[r2SCAN meta-GGA] hexagonal PdTi3C2 [P63/mmc]: L* value = 77, a* value = 2, CIELAB yellow-blue coordinate b* = 7, metric chroma C*ab = 7
[r2SCAN meta-GGA] rhombohedral ZrHf2C2 [R-3m]: L* value = 72, a* value = -1, CIELAB yellow-blue coordinate b* = 1, metric chroma C*ab = 1
[r2SCAN meta-GGA] TaPd6Cu5 [Cmmm]: L* value = 83, a* value = -1, CIELAB yellow-blue coordinate b* = -1, metric chroma C*ab = 2
[r2SCAN meta-GGA] Mg4SnBi [C2/c]: L* value = 81, a* value = -4, CIELAB yellow-blue coordinate b* = -2, metric chroma C*ab = 5
[r2SCAN meta-GGA] cubic trititanium aluminide (Ti3Al) [Pm-3n]: L* value = 81, a* value = 2, CIELAB yellow-blue coordinate b* = 5, metric chroma C*ab = 6
[r2SCAN meta-GGA] tetragonal V5Ge2As [I4/mcm]: L* value = 78, a* value = -1, CIELAB yellow-blue coordinate b* = 3, metric chroma C*ab = 3
[r2SCAN+rVV10] cubic rubidium hexabromoantimonate(IV) (Rb2SbBr6) [Fm-3m]: L* value = 40, a* value = 7, CIELAB yellow-blue coordinate b* = -7, metric chroma C*ab = 10
[r2SCAN meta-GGA] ZrCoBN [P4/nmm]: L* value = 73, a* value = 2, CIELAB yellow-blue coordinate b* = -2, metric chroma C*ab = 3